Q: What does optB88-vdW//rev-vdW-DF2 give for Ru(cyclo[C(CHCH3)CHCHCHCH]) on the Ru(10-11) surface (remark: the same calculation in rev-vdW-DF2 missed its lab check)?
A: The formation energy (against Ru(s), CH4(g) and H2(g)) is 5.44 eV.